Simulation summary

compound; symmetry; theory; net spin moment [μB per atom]
CaMn3GaGe; P-6m2; DFT-r2SCAN; 0.00